CsRb3RhO4 [#8] / MACE-MPA-0 (machine-learned potential) / atomic volume 23.3 Å³/atom
In2AlTe4 [#121] / TM (remark: doubtful: it includes the strain energy of another functional's geometry) / enthalpy of formation -0.25 eV atom⁻¹